According to mBEEF, Mg(Mn)^{0} in MnMgC2O6 (R-3, no. 148) (40-atom host supercell) has a theoretical widest gap near the Fermi level of 3.770 eV and a theoretical gap between filled and empty levels of 3.770 eV.

At the DFT-r2SCAN level, V(Y)^{0} (11-fold site) in Bi2PdY6 (P31m, no. 157) (27-atom host supercell) shows a mean outward shift of the defect site's first shell of neighbours of -0.020 Å and a largest shift of a host atom of 0.322 Å.

At the r²SCAN+D3(BJ) level, a neutral Cu vacancy (11-fold site) in Cu2Te (Cmcm) (36-atom cell) shows a mean outward shift of the defect site's first shell of neighbours of -0.067 Å and a largest shift of a host atom of 0.447 Å.

According to DFT-r2SCAN, Ga substituting for Zn (14-fold site) in Rh3NiZn4 (P4/mmm) (25% Ga) has a lattice constant a of 2.976 Å, a lattice constant c of 11.69 Å, a mean distance from the doped site to its 14 nearest neighbours of 2.703 Å and a change in volume per atom of 0.546 %.

According to SOGGA, Sb(Ti) in alpha-titanium (on 1 of 36 sublattice sites) has a density of states within about 0.4 eV of the Fermi level of 1.266 states/eV per atom.

According to DFT-r2SCAN, Zn(Ga) (site 2 of 4) in ordered Ga0.5Al0.5As0.625Sb0.375 (P3m1, no. 156) (on 1 of 12 sublattice sites) (remark: doubtful) has a net spin moment of the cell of 0.405 μB and a largest spin moment on one atom of 0.035 μB.

At the DFT-PBEsol level, Sr4Cu2Al3 (C2/m) shows a volume of 27 Å³/atom.

According to DFT-r2SCAN, Zr(La) in NiLaSrO4 (Cmcm, no. 63) (on 1 of 4 sublattice sites) (remark: doubtful: the result may have an error that comes from the set-up or the analysis) has a mean distance from the doped site to its 9 nearest neighbours of 2.388 Å.

At the DFT-HSE06 level, the V4SiSb2 (101) surface (I4/mcm, no. 140) (6.3 Å slab) (remark: doubtful: it includes the strain energy of another functional's geometry) shows a surface energy of 1.6 J/m2.

According to DFT-r2SCAN, the Cu3FeZr4 (110) surface (P4/mmm, no. 123) (11.3 Å slab) (remark: doubtful) has a surface energy of 1.7 J/m2.

At the DFT (LDA) level, a two-dimensional crystal of Nb2Se (P4/nmm, no. 129) (1 monolayer) shows a density of states within about 0.2 eV of the Fermi level of 0.709 states/eV per atom.

At the DFT (LDA) level, V(Se)^{0} (6-fold site) in a sheet of Sb3Se4 (28-atom host supercell) (remark: doubtful: the average over energy may be far from the value at the Fermi level itself, and can even change the other way) shows a density of states within about 0.4 eV of the Fermi level of 0.247 states/eV per atom.

At the DFT-PBEsol level, Zn substituting for Mn (8-fold site) in Mn3Al4 (I4/mmm) (1 in 15) shows a substitution energy of 1.4 eV.

At the AM05 level, Ti3In (Fm-3m) shows a theoretical band gap of 0.0 eV.

According to DFT (LDA), the (100) surface of Ga4GeSb2Te (I-42m) (12.1 Å film) (remark: doubtful: it includes the strain energy of another functional's geometry) has a surface energy of 0.9 J/m2.

At the DFT (LDA) level, a neutral Li vacancy in Li3TaO4 (I-43m) (32-atom cell) shows a net spin moment of the cell of 0.932 μB and a largest spin moment on one atom of 0.103 μB.